Calculated properties

Q: What does DFT (r2SCAN) give for KAg2ZrF8 (potassium silver zirconium fluoride) [P-1]?
A: The magnetization M is 0.00 μB/atom.